DFT results

formula	symmetry	system	method	remark	result
orthorhombic ordered Hg<sub>0.8</sub>Zn<sub>0.2</sub>Te	Imm2	(100) slab, 9.0 Å thick film	GGA-PBE	-	ionization potential 4.83 eV
rhombohedral InGaS<sub>3</sub>	R32	-	GGA-PBE	-	Hill shear modulus 23.90 GPa; aggregate Young's modulus Y (VRH) 64.94 GPa; C11 122.5 GPa; C12 71.51 GPa; C13 45.64 GPa
Hf2ZrSe6	P-3m1	neutral Zr-on-Hf antisite, 36-atom cell	HSE06@PBE	doubtful: the step to a band edge, which was taken from another method's bands, may not hold here	computed max. energy gap near E<sub>F</sub> 0.905 eV; computed HOMO-LUMO energy gap ΔE<sub>HL</sub> 0.905 eV
monoclinic GeSi<sub>2</sub>C<sub>3</sub>	Cm	neutral Si vacancy (V<sub>Si</sub>) (site 3 of 4), supercell of 36 atoms	GGA-PBEsol	-	electronic density of states near the Fermi level (within about 0.4 eV) 0.242 states/eV per atom
MgZnGe2O6	R3	-	RPBE	-	m<sub>e</sub>* 0.26 m₀
tetragonal ordered Mg<sub>0.5</sub>Cd<sub>0.5</sub>S	I-42d	neutral S self-interstitial (S<sub>i</sub>), supercell of 32 atoms	GGA-PBEsol	-	computed max. energy gap near E<sub>F</sub> 1.516 eV; computed HOMO-LUMO energy gap ΔE<sub>HL</sub> 1.516 eV
Ge<sub>3</sub>H	-	free-standing 2D crystal, Br-terminated in place of the outermost H	r2SCAN meta-GGA	-	electron affinity χ 5.05 eV
Pt<sub>2</sub>Ga<sub>3</sub>	-	(0001) slab, ~10 Å thick, outermost Ga replaced by Al	WC	-	electronic density of states near the Fermi level (within about 0.2 eV) 0.186 states/eV per atom
monoclinic HgMg<sub>4</sub>ZnS<sub>4</sub>Se<sub>2</sub>	Cm	-	PW91	-	m<sub>h</sub>* (harmonic average over directions) 0.576 m₀
fluorite-type niobium dihydride	Fm-3m	neutral Nb vacancy (V<sub>Nb</sub>), supercell of 24 atoms	GGA-PBE	-	mean outward NN displacement Δr around the defect -0.040 Å; maximum host-atom displacement Δr<sub>max</sub> 0.040 Å
orthorhombic Si<sub>2</sub>CN<sub>4</sub>	Aea2	(100) slab, 8.3 Å thick film	GGA-PBE	-	electron affinity χ 2.87 eV
monoclinic La<sub>2</sub>Pd<sub>2</sub>ZnSn	Pc	-	vdW-DF-cx	-	electronic density of states near the Fermi level (within about 0.4 eV) 0.695 states/eV per atom